Calculated properties

In_Ta substitutional defect in amorphous Ta$_{50}$Si$_{20}$N$_{30}$, averaged over the different sites; RPBE on r2SCAN geometries (remark: not checked against measurements; a learned potential made the glass; some hops end in hardly any well; sites were chosen for an easy hop of the host's atom); barrier to hop into a neighbouring Ta vacancy 0.60 eV; activation energy of the vacancy hop relative to Ta's own (barrier difference less binding) -1.57 eV
K_Ta substitutional defect in amorphous TaN, averaged over the different sites; r2SCAN (remark: not checked against measurements; a learned potential made the glass; other atoms move most in some hops; some hops don't start from their lowest state; only 1 site gave a value; sites were chosen for an easy hop of the host's atom); barrier to hop into a neighbouring Ta vacancy 0.06 eV
In_Ta substitutional defect in amorphous Ta$_{36}$Si$_{14}$N$_{50}$, averaged over the different sites; r2SCAN (remark: not checked against measurements; a learned potential made the glass; other atoms move most in some hops; only 1 site gave a value; sites were chosen for an easy hop of the host's atom); barrier to hop into a neighbouring Ta vacancy 0.60 eV
Ru_Ta substitutional defect in amorphous Ta$_{36}$Si$_{14}$N$_{50}$, averaged over the different sites; RPBE on r2SCAN geometries (remark: not checked against measurements; a learned potential made the glass; only 1 site gave a value; sites were chosen for an easy hop of the host's atom); barrier to hop into a neighbouring Ta vacancy 1.13 eV